With LDA, we obtain for a rutile cell of 8 TiO$_{2}$ formula units in which 1 Al and 1 Ta occupy Ti sites (lowest arrangement found, (110) film clamped to the lattice of MoO2, space group Cm) (remark: not checked against measurements; for one orientation of the dopants) a calculated band gap of 2.1 eV.